Calculations on Ta₂Te₉ (space group P1̄) with r2SCAN+rVV10 yield a magnetic moment of 0.00 μB/atom.